Computed values

crystal; space group; case; method; remark; IP [eV]
Cl6Cs2Th (111) surface; #225; film 18.5 angstroms in thickness; HSEsol; -; 8.04
Br4FeTl (001) surface; #52; film 15.2 angstroms in thickness; HSE06; not the ground state; 7.73